Q: What does DFT-r2SCAN give for Ti-for-Al substitution at the Σ9 (221)[11̄0] STGB of CsCl-type RuAl (substituting on the most open Al site, one solute atom per 0.80 nm²) (remark: not checked against measurements)?
A: The E_seg vs. substitutional solute in bulk RuAl (E_seg < 0: segregation favored) is 0.05 eV.